At the r²SCAN+rVV10 with HSE06 band edges level, Fe3C(010)/rhombohedral Al2O3(01-12) (remark: this method failed a lab check: a barrier's change between two metals on one substrate) shows an electron injection barrier of 4.30 eV and a hole injection barrier of 3.89 eV.
At the r²SCAN with HSE06 band edges level, the Ge(110)–Pd5In3 interface (remark: this method failed its lab check) shows an electron injection barrier of 0.61 eV and a hole injection barrier of 0.05 eV.
According to r²SCAN+rVV10 with HSE06 band edges, Ti2AlN(0001)/LaNbO4(22-1) (remark: this method failed a lab check: a barrier's change between two metals on one substrate) has an electron injection barrier of 1.11 eV and a hole injection barrier of 4.15 eV.
According to r²SCAN+rVV10 with HSE06 band edges, CaZrO3(001) covered by NiAl(110) has an electron injection barrier of 1.67 eV.
At the r²SCAN+rVV10 with HSE06 band edges level, baddeleyite-type HfO2(111) covered by Sr(111) shows an electron injection barrier of 0.94 eV.
At the r²SCAN+rVV10 with HSE06 band edges level, ScPt(110)/Ga2AsP(100) [zincblende (110)] (remark: this method failed a lab check: a barrier's change between two metals on one substrate) shows an electron injection barrier of 0.83 eV and a hole injection barrier of 0.93 eV.
At the r²SCAN+rVV10 with HSE06 band edges level, Pb(111)/RbLuO2(0001) (remark: this method failed a lab check: a barrier's change between two metals on one substrate) shows an electron injection barrier of 4.42 eV and a hole injection barrier of 0.75 eV.
At the r²SCAN+rVV10 with HSE06 band edges level, polar orthorhombic hafnia-type ZrO2(210) covered by Ag(001) shows an electron injection barrier of 2.00 eV.
According to r²SCAN+rVV10 with HSE06 band edges, tetragonal YSi2(001)/ilmenite-type CaSnO3(0001) (remark: this method failed a lab check: a barrier's change between two metals on one substrate) has an electron injection barrier of 1.83 eV and a hole injection barrier of 2.97 eV.
According to r²SCAN with HSE06 band edges, ErGa3 on β-Ga2O3(001) (remark: this method failed its lab check; 4f levels left out) has an electron injection barrier of -0.04 eV and a hole injection barrier of 4.22 eV.
At the r²SCAN with hybrid band edges level, amorphous Pr0.8Be0.2O0.85N0.37 on GaN (remark: a learned potential made the glass; this method failed a lab check: barrier for electrons; 4f levels left out) shows an electron barrier height of 0.667 eV.
According to r²SCAN+rVV10 with HSE06 band edges, the ML PtS2/VN(100) interface (remark: the sheet didn't stay whole; this method failed a lab check: a barrier's change between two contacts, against spectra) has an electron injection barrier of 0.802 eV and a hole injection barrier of 1.848 eV.
According to r²SCAN with HSE06 band edges, the β-Ga2O3(100)–YGa2 interface (remark: this method failed its lab check) has an electron injection barrier of -0.12 eV and a hole injection barrier of 4.30 eV.
According to r²SCAN+rVV10 with HSE06 band edges, monolayer HfS2 on Os(0001) (remark: this method failed a lab check: a barrier's change between two contacts, against spectra) has an electron injection barrier of 0.423 eV and a hole injection barrier of 1.631 eV.
According to HSE06, substitutional Sb on the Si site at the HfSi2(010)/Si(001) interface (1.69 × 10¹⁴ atoms per square centimeter) (remark: an idealized interface; the same calculation in r2SCAN failed its lab check) has an electron Schottky barrier height of 0.23 eV and a p-type Schottky barrier height of 0.93 eV.
According to HSE06, Mg_Ga substitutional defect at the interface between Ag(110) and GaAs(110) (2.2 × 10¹⁴ atoms per square centimeter) (remark: an idealized interface; the same calculation in r2SCAN failed its lab check on Si and Ge) has an electron Schottky barrier height of 0.98 eV and a p-type Schottky barrier height of 0.37 eV.